Computed values

Compound; Symmetry; Method; Result
L12 PtCo3; -; PET-OMat-S (machine-learned potential); "shear modulus (Hill average) 100.5 GPa; Young's modulus (Hill average) 234.7 GPa; elastic constant C11 199.8 GPa; elastic constant C12 76.79 GPa; elastic constant C44 139.6 GPa; Poisson's ratio (Hill average) 0.168"
Hf4 N4 Nb1; I4/m; PET-OMAD-S (machine-learned potential); "shear modulus (Hill average) 135.5 GPa; Young's modulus (Hill average) 340.6 GPa; elastic constant C11 431.5 GPa; elastic constant C12 158.5 GPa; elastic constant C13 110.5 GPa; elastic constant C33 479.9 GPa"
Co6 Mo1 Nb1; P4/mmm; SevenNet-l3i5 (machine-learned potential); "shear modulus (Hill average) 59.66 GPa; Young's modulus (Hill average) 163.6 GPa; elastic constant C11 255.5 GPa; elastic constant C12 211.0 GPa; elastic constant C13 175.9 GPa; elastic constant C33 268.2 GPa"
Mn1 Pd6 Sc1; P4/mmm; PET-OMat-S (machine-learned potential); "shear modulus (Hill average) 52.22 GPa; Young's modulus (Hill average) 139.0 GPa; elastic constant C11 173.5 GPa; elastic constant C12 118.5 GPa; elastic constant C13 119.6 GPa; elastic constant C33 172.8 GPa"
C1 Mo3 N1 Ru1; Imm2; MACE-MPA-0 (machine-learned potential); "shear modulus (Hill average) 81.04 GPa; Young's modulus (Hill average) 217.7 GPa; Poisson's ratio (Hill average) 0.343; longitudinal speed of sound in a polycrystal 5.963 km/s; transverse speed of sound in a polycrystal 2.916 km/s; elastic Debye temperature 425.3 K"
Po3 Sb2; R-3m; PET-MAD-S 1.6+D3(BJ) (machine-learned potential); "shear modulus (Hill average) 15.46 GPa; Young's modulus (Hill average) 41.50 GPa; elastic constant C11 63.67 GPa; elastic constant C12 27.30 GPa; elastic constant C13 38.53 GPa; elastic constant C33 58.15 GPa"
Ti5 W1; Amm2; PET-OMat-S (machine-learned potential); "shear modulus (Hill average) 31.59 GPa; Young's modulus (Hill average) 87.11 GPa; Poisson's ratio (Hill average) 0.379; longitudinal speed of sound in a polycrystal 4.841 km/s; transverse speed of sound in a polycrystal 2.140 km/s; elastic Debye temperature 279.8 K"
As1 In1 Pd2 Zr2; I-42d; PET-OMAD-S (machine-learned potential); "shear modulus (Hill average) 48.79 GPa; Young's modulus (Hill average) 129.8 GPa; elastic constant C11 179.4 GPa; elastic constant C12 100.2 GPa; elastic constant C13 102.2 GPa; elastic constant C33 175.9 GPa"
Co1 Fe6; R-3m; DFT-PBEsol; "shear modulus (Hill average) 100.5 GPa; Young's modulus (Hill average) 259.8 GPa; elastic constant C11 359.2 GPa; elastic constant C12 146.3 GPa; elastic constant C13 123.8 GPa; elastic constant C33 370.9 GPa"
Co2 Cr1 Se4; C2/m; SevenNet-l3i5 (machine-learned potential); "shear modulus (Hill average) 39.96 GPa; Young's modulus (Hill average) 102.8 GPa; Poisson's ratio (Hill average) 0.287; longitudinal speed of sound in a polycrystal 4.500 km/s; transverse speed of sound in a polycrystal 2.461 km/s; elastic Debye temperature 314.9 K"
Ag1 Li1 Pb2 S3; Cm; PET-MAD-S 1.6 (machine-learned potential); "shear modulus (Hill average) 14.35 GPa; Young's modulus (Hill average) 36.81 GPa; Poisson's ratio (Hill average) 0.282; longitudinal speed of sound in a polycrystal 2.787 km/s; transverse speed of sound in a polycrystal 1.534 km/s; elastic Debye temperature 175.7 K"
Ga1 K1 Pb1 S4; I-4; SevenNet-l3i5 (machine-learned potential); "shear modulus (Hill average) 7.97 GPa; Young's modulus (Hill average) 20.71 GPa; elastic constant C11 31.97 GPa; elastic constant C12 11.04 GPa; elastic constant C13 12.16 GPa; elastic constant C33 21.81 GPa"
NaCl-type PuBi; -; MACE-MPA-0 (machine-learned potential); "shear modulus (Hill average) 20.09 GPa; Young's modulus (Hill average) 52.30 GPa; elastic constant C11 105.7 GPa; elastic constant C12 13.00 GPa; elastic constant C44 10.58 GPa; Poisson's ratio (Hill average) 0.301"
Ti2Co3Al3; P4mm; MACE-MPA-0 (machine-learned potential); "shear modulus (Hill average) 68.38 GPa; Young's modulus (Hill average) 176.2 GPa; elastic constant C11 203.2 GPa; elastic constant C12 107.2 GPa; elastic constant C13 110.4 GPa; elastic constant C33 186.8 GPa"
Au1 Ge4 P2; C2/m; SevenNet-0 (machine-learned potential); "shear modulus (Hill average) 15.04 GPa; Young's modulus (Hill average) 41.70 GPa; Poisson's ratio (Hill average) 0.387; longitudinal speed of sound in a polycrystal 3.532 km/s; transverse speed of sound in a polycrystal 1.518 km/s; elastic Debye temperature 188.2 K"
H2HgF4; C2/m; r2SCAN+D3(BJ); "shear modulus (Hill average) 12.99 GPa; Young's modulus (Hill average) 34.16 GPa; Poisson's ratio (Hill average) 0.315"